crystal	symmetry	case	experiment	method	remark	result
antifluorite Li₂Te	-	-	-	DFT-r2SCAN	-	hole effective mass (harmonic mean over directions) 0.499 m_0
TiBiFe₂O₆	#146	under uniaxial strain of -2.25% in the [11-20] direction, other dimensions fixed	-	DFT-PBE	doubtful: the cells may differ in a second way, such as a distortion that only some of them made, so their differences needn't come from the stated change	D(E) averaged from about 0.2 eV below to about 0.2 eV above EF 0.627 states/eV per atom; spin polarization near the Fermi level 4.01 %; largest atomic spin magnetic moment 3.378 μB; strain energy 2.506 meV per atom; σ (uniaxial, tension positive) -5.467 GPa
InAl₅N₆	#156	-	-	SCAN	-	calculated direct gap Eg,dir 1.824 eV
Zn2Sn3O8	P63mc	-	-	DFT-PBEsol	-	length of lattice vector a 6.268 angstrom; unit-cell parameter c 9.302 angstrom; theoretical density 6.452 g/cm^3; average nearest-neighbor distance ⟨dNN⟩ 2.032 angstrom; minimum first-shell coordination distance d_min of O 2.007 angstrom; longest O bond length in the first coordination shell 2.271 angstrom
PbCr2GeO6	P4mm	-	-	rev-vdW-DF2	-	D(E) averaged from about 0.2 eV below to about 0.2 eV above EF 0.408 states/eV per atom; spin polarization near the Fermi level 100 %; largest atomic spin magnetic moment 2.107 μB
CSi₂N₄	#11	ε_[010] = +1%, uniaxial	-	MACE-MPA-0 (machine-learned potential)	without LO-TO splitting	highest-frequency Γ mode without LO–TO splitting 947 cm-1
NiO	#136	lattice fixed to that of ZnO	unstrained NiO (rock salt, Fm-3m): ordered moment 1.8 μB (for Ni, approximate)	DFT-PBEsol	-	D(E) averaged from about 0.2 eV below to about 0.2 eV above EF 0.910 states/eV per atom; spin polarization near the Fermi level -64.48 %; largest atomic spin magnetic moment 1.474 μB
HfZr₂SnO₈	#25	-	-	DFT-PBE	-	E_f -2.91 eV per atom
L12 Pt₃Ga	#221	-	-	BLYP	-	ν (Hill average) 0.363; polycrystalline longitudinal sound velocity 3.799 km s⁻¹; transverse wave speed cT in a polycrystalline solid 1.761 km s⁻¹; Debye temperature from elastic constants 232.6 K
Ga₄PAsSb₂	#8	(001) in-plane biaxial strain of -0.8%	-	PW91	-	strain energy 1.251 meV per atom; average in-plane stress (tensile positive) -0.879 GPa
W₂Mo₂S₅Se₃	#156	(0001) in-plane biaxial strain of +3%	-	CHGNet 0.3.0+D3(BJ) (machine-learned potential)	-	strain energy 24.31 meV per atom; average in-plane stress (tensile positive) 6.867 GPa
ordered In₁.₅Ga₀.₅O₃	#146	-	-	PET-MAD-S 1.6 (machine-learned potential)	-	cell volume per atom 11.9 Å³/atom
VSe2	-	sheet	-	DFT-PBEsol	doubtful	magnetization M 0.07 μ_B/atom
BiSb₃Te₆	#8	-	-	MACE-MPA-0+D3(BJ) (machine-learned potential)	-	E_f -0.17 eV per atom
YAl2N3	P-3m1	-	-	DFT (LDA)	-	softest optical mode frequency at q = 0 (negative if unstable) 139.6 cm-1
Hf3TiS8	P2/m	-	-	DFT (LDA)	doubtful: the gap is so narrow that the bands may be inverted	hole effective mass (harmonic mean over directions) 0.529 m_0
ThRu2	Fd-3m	+1% biaxial strain in the (001) plane	-	DFT-r2SCAN	without LO-TO splitting	highest-frequency Γ mode without LO–TO splitting 239 cm-1
YCr4Ni3O12	Im-3	-	-	PBE+U	-	E_f -2.02 eV per atom
In2GaBAs4	I-4	-2% biaxial strain in the (100) plane	-	HSE06@PBE	-	calculated direct gap Eg,dir 1.129 eV
RuFeAl2	P4/mmm	at 2 GPa	-	optB86b-vdW	-	D(E) averaged from about 0.2 eV below to about 0.2 eV above EF 0.949 states/eV per atom; mean magnitude of the group velocity on the Fermi surface 3.479 10⁵ m/s; spin polarization near the Fermi level -46.28 %
PrCu₃C₂	#191	-	-	PET-OMat-S (machine-learned potential)	-	incompressibility 144 GPa
In₂GaAlAs₄	#156	-	-	DFT-PBE	-	E_f -0.29 eV per atom
Ru3Si	Fm-3m	-	-	DFT-PBE	-	cell volume per atom 13.7 Å³/atom
In₄PAsSb₂	#156	-	-	DFT-PBEsol	-	cell volume per atom 30.6 Å³/atom